First-principles data

AlB2-type B2Y / LDA / near-Fermi-level density of states (DOS, window half-width ≈ 0.4 eV) 0.350 states/eV per atom